Computed values

In experiments on Xe (solid, Fm-3m), the refractive index is 1.49 (40 K). At the LDA level, cubic Xe (Im3̄m) shows a strong-absorption onset (α = 10 μm⁻¹) of 6.719 eV, a spectral reflectance at 589 nm of 7.491 %, a refractive index at 589 nm of 1.754, an imaginary part of the refractive index at 589 nm of 0.000, a refractive index at 193 nm of 2.255 and an imaginary part of the refractive index at 193 nm of 0.115. According to HSE06, orthorhombic BeMg₂Te₃ (Cmc2₁) has a strong-absorption onset (α = 10 μm⁻¹) of 4.045 eV, a spectral reflectance at 589 nm of 18.71 %, a refractive index at 589 nm of 2.525, an imaginary part of the refractive index at 589 nm of 0.000 and an imaginary part of the refractive index at 193 nm of 2.548. According to PBE0, rhombohedral BaI₆SrTl₂ (R3) has a strong-absorption onset (α = 10 μm⁻¹) of 5.192 eV, a spectral reflectance at 589 nm of 10.05 %, a refractive index at 589 nm of 1.928, an imaginary part of the refractive index at 589 nm of 0.000, a refractive index at 193 nm of 2.241 and an imaginary part of the refractive index at 193 nm of 1.479. At the HSE06 level, Sr3GeO (Pnma) (remark: doubtful: the k-mesh, or the interpolation on it, may be too coarse) shows a strong-absorption onset (α = 10 μm⁻¹) of 1.150 eV, a spectral reflectance at 589 nm of 35.73 %, a refractive index at 589 nm of 3.672 and an imaginary part of the refractive index at 589 nm of 1.011. According to r2SCAN, Na2GeSSe2 (Cmc21) (on the lattice of Ag2GeSSe2) has a strong-absorption onset (α = 10 μm⁻¹) of 2.662 eV, a spectral reflectance at 589 nm of 17.77 %, a refractive index at 589 nm of 2.458, an imaginary part of the refractive index at 589 nm of 0.001, a refractive index at 193 nm of 2.215 and an imaginary part of the refractive index at 193 nm of 1.698. According to HSE06, monoclinic AlBi₂IS₄ (C2/m) (ε_biax = +1% in the (001) plane) has a strong-absorption onset (α = 10 μm⁻¹) of 2.979 eV, a spectral reflectance at 589 nm of 27.88 %, a refractive index at 589 nm of 3.237, an imaginary part of the refractive index at 589 nm of 0.004, a refractive index at 193 nm of 1.265 and an imaginary part of the refractive index at 193 nm of 1.688. According to PBEsol, monoclinic Bi₂S₃ (P2₁/m) (constrained to the Bi₂Se₃ lattice) has a strong-absorption onset (α = 10 μm⁻¹) of 1.899 eV, a spectral reflectance at 589 nm of 44.31 %, a refractive index at 589 nm of 4.845, an imaginary part of the refractive index at 589 nm of 0.797, a refractive index at 193 nm of 0.871 and an imaginary part of the refractive index at 193 nm of 1.455. At the HSE06 level, cubic Cu₃La₃Sb₄ (I4̄3d) (under 4 GPa pressure) shows a strong-absorption onset (α = 10 μm⁻¹) of 1.369 eV, a spectral reflectance at 589 nm of 55.29 %, a refractive index at 589 nm of 4.693, an imaginary part of the refractive index at 589 nm of 3.094, a refractive index at 193 nm of 1.404 and an imaginary part of the refractive index at 193 nm of 2.531. At the r2SCAN level, tetragonal As₂Cd (I4₁22) (ε_biax = +2% in the (110) plane) shows a strong-absorption onset (α = 10 μm⁻¹) of 1.762 eV, a spectral reflectance at 589 nm of 43.71 %, a refractive index at 589 nm of 4.654, an imaginary part of the refractive index at 589 nm of 1.051, a refractive index at 193 nm of 1.229 and an imaginary part of the refractive index at 193 nm of 2.196. According to r²SCAN+D3(BJ), monoclinic AlRbS₂ (C2/c) has a strong-absorption onset (α = 10 μm⁻¹) of 4.986 eV, a spectral reflectance at 589 nm of 10.47 %, a refractive index at 589 nm of 1.957, an imaginary part of the refractive index at 589 nm of 0.000, a refractive index at 193 nm of 2.669 and an imaginary part of the refractive index at 193 nm of 1.042. At the r2SCAN level, orthorhombic NO₂SrTa (Pmc2₁) (under uniaxial strain of +1% in the [010] direction) shows a strong-absorption onset (α = 10 μm⁻¹) of 3.157 eV, a spectral reflectance at 589 nm of 21.81 %, a refractive index at 589 nm of 2.734, an imaginary part of the refractive index at 589 nm of 0.208, a refractive index at 193 nm of 1.938 and an imaginary part of the refractive index at 193 nm of 1.340. At the GW (G₀W₀@HSE06) level, monoclinic AlAuSe₄Sn (C2) (I4̄-type ordering) shows a strong-absorption onset (α = 10 μm⁻¹) of 1.989 eV, a spectral reflectance at 589 nm of 31.90 %, a refractive index at 589 nm of 3.524, an imaginary part of the refractive index at 589 nm of 0.482, a refractive index at 193 nm of 2.358 and an imaginary part of the refractive index at 193 nm of 1.869.